Task: estimate the GGA-PBE result for chalcopyrite lithium indium disulfide.
Answer: hole mass (harmonic mean over directions) 0.605 m_e, shear modulus (Hill average) 16.91 GPa, Young's modulus (Hill average) 44.02 GPa, elastic constant C11 47.81 GPa and elastic constant C12 27.95 GPa

Task: estimate the GGA-PBE result for rhombohedral ordered LiTa$_{0.5}$Nb$_{0.5}$O$_{3}$ (R$\bar{3}$) (under 5 GPa) (remark: doubtful).
Answer: hole mass (harmonic mean over directions) 1.753 m_e

Q: What does LDA give for cubic cesium thallium trichloride (Fm$\bar{3}$m) (+3% uniaxial strain parallel to [111])?
A: The hole mass (harmonic mean over directions) is 0.494 m_e, the energy relative to the unstrained cell is 0.366 meV/atom and the uniaxial stress, positive in tension is 0.068 GPa.

Task: estimate the r2SCAN+rVV10 result for trigonal ordered HfS$_{0.6}$Se$_{1.4}$ (P3m1).
Answer: hole mass (harmonic mean over directions) 0.293 m_e

Q: What does r²SCAN give for tetragonal BaSnO$_{3}$ (barium metastannate) (I4/m) (remark: doubtful)?
A: The hole mass (harmonic mean over directions) is 7.071 m_e.

Task: estimate the LDA+U result for tetragonal SnCdO$_{2}$ (P4mm) (using the SnZnO$_{2}$ cell parameters).
Answer: hole mass (harmonic mean over directions) 0.653 m_e

Q: What does SCAN give for cubic perovskite lanthanum aluminium oxide (-2% uniaxial strain parallel to [110]) (remark: doubtful)?
A: The hole mass (harmonic mean over directions) is 0.934 m_e.

Task: estimate the r²SCAN result for hexagonal Sc$_{2}$LuAlO$_{6}$ (P$\bar{6}$m2).
Answer: hole mass (harmonic mean over directions) 1.230 m_e

Q: What does r²SCAN give for Zn4TeSSe2 (P3m1) (+2% biaxial strain in the (0001) plane, other dimensions held)?
A: The hole mass (harmonic mean over directions) is 0.323 m_e and the mean in-plane stress, positive in tension is 2.744 GPa.

Task: estimate the LAK result for orthorhombic ordered Al$_{0.75}$Ga$_{0.25}$Sb$_{0.5}$As$_{0.5}$ (Fmm2) (+0.8% (001) biaxial strain).
Answer: hole mass (harmonic mean over directions) 0.194 m_e

Task: estimate the GGA-PBE result for Zr2SnSiO8 (I-4m2) (+1% biaxial strain in the (001) plane).
Answer: hole mass (harmonic mean over directions) 3.760 m_e, energy relative to the unstrained cell 2.034 meV/atom and mean in-plane stress, positive in tension 2.875 GPa

Q: What does GGA-PBEsol give for In4GaP5 (Imm2) (+1.5% uniaxial strain along [001])?
A: The hole mass (harmonic mean over directions) is 0.125 m_e, the energy relative to the unstrained cell is 1.071 meV/atom and the uniaxial stress, positive in tension is 0.974 GPa.

Task: estimate the GGA-PBEsol result for AuCu5I6 (P3m1).
Answer: hole mass (harmonic mean over directions) 0.420 m_e

Task: estimate the r²SCAN result for tetragonal Pb$_{2}$ZrSnO$_{6}$ (P4mm) (using the Pb$_{2}$ZrTiO$_{6}$ cell parameters).
Answer: hole mass (harmonic mean over directions) 0.609 m_e

Task: estimate the LAK result for monoclinic Ga$_{5}$AlN$_{6}$ (Cm) (-3.6% uniaxial strain parallel to [010]).
Answer: hole mass (harmonic mean over directions) 0.562 m_e

Task: estimate the GGA-PBE result for rhombohedral ordered Mg$_{0.6}$Zn$_{0.4}$O (R$\bar{3}$m) (-4.5% (0001) biaxial strain, out-of-plane dimension fixed).
Answer: hole mass (harmonic mean over directions) 1.147 m_e, energy relative to the unstrained cell 53.10 meV/atom and mean in-plane stress, positive in tension -21.22 GPa

Q: What does GGA-PBEsol give for Ta2O5 (Cmmm) (-1.5% biaxial strain in the (010) plane)?
A: The hole mass (harmonic mean over directions) is 2.027 m_e, the energy relative to the unstrained cell is 10.56 meV/atom and the mean in-plane stress, positive in tension is -8.439 GPa.

Task: estimate the GFN1-xTB (tight binding) result for orthorhombic ordered W$_{0.75}$Mo$_{0.25}$S$_{2}$ (Imm2) (-2% (010) biaxial strain) (remark: doubtful).
Answer: hole mass (harmonic mean over directions) 0.821 m_e

Task: estimate the GGA-PBEsol result for rhombohedral ordered In$_{0.5}$Al$_{1.5}$O$_{3}$ (R3) (remark: doubtful).
Answer: hole mass (harmonic mean over directions) 2.058 m_e

Task: estimate the LDA result for cubic silver tantalate (+4.5% (001) biaxial strain).
Answer: hole mass (harmonic mean over directions) 1.528 m_e

Task: estimate the BLYP result for tetragonal NaTaO3 (P4/mbm) (remark: doubtful).
Answer: hole mass (harmonic mean over directions) 1.666 m_e

Q: What does r²SCAN give for YSc2N3 (P-3m1)?
A: The hole mass (harmonic mean over directions) is 0.359 m_e.

Task: estimate the PBE+D3(BJ) result for Janus SnSSe (P3m1) (+3.6% uniaxial strain along [11-20], other dimensions held).
Answer: hole mass (harmonic mean over directions) 0.664 m_e, energy relative to the unstrained cell 10.38 meV/atom and uniaxial stress, positive in tension 3.592 GPa

Task: estimate the revPBE result for rhombohedral La$_{2}$FeBiO$_{6}$ (R$\bar{3}$) (remark: not the ground state; doubtful: the gap is so narrow that the bands may be inverted).
Answer: hole mass (harmonic mean over directions) 0.915 m_e

Task: estimate the GGA-PBEsol result for monoclinic SnGeSiO$_{6}$ (P2) (remark: doubtful).
Answer: hole mass (harmonic mean over directions) 2.379 m_e

Task: estimate the GGA-PBE result for trigonal ZrSiC$_{2}$ (P3m1) (remark: doubtful).
Answer: hole mass (harmonic mean over directions) 1.185 m_e

Q: What does PBE+D3(BJ) give for B2NP (Pmm2) (at 1 GPa)?
A: The hole mass (harmonic mean over directions) is 0.417 m_e.

Task: estimate the r²SCAN result for orthorhombic ordered Hf$_{0.5}$Zr$_{0.25}$Ti$_{0.25}$O$_{2}$ (C222) (+1% (001) biaxial strain) (remark: doubtful).
Answer: hole mass (harmonic mean over directions) 3.054 m_e

Task: estimate the LDA result for trigonal ordered Mg$_{0.25}$Cd$_{0.25}$Zn$_{0.5}$O (P3m1).
Answer: hole mass (harmonic mean over directions) 0.596 m_e

Task: estimate the LDA result for Hf3SnO8 (I-42m).
Answer: hole mass (harmonic mean over directions) 1.439 m_e

Q: What does rev-vdW-DF2 give for Ta3NbN4 (C2) (+3.38% shear strain between [010] and [100])?
A: The hole mass (harmonic mean over directions) is 0.177 m_e.

Q: What does GGA-PBE give for pyrochlore lanthanum dititanate (Fd$\bar{3}$m) (+3% (001) biaxial strain)?
A: The hole mass (harmonic mean over directions) is 0.660 m_e, the energy relative to the unstrained cell is 20.27 meV/atom and the mean in-plane stress, positive in tension is 8.216 GPa.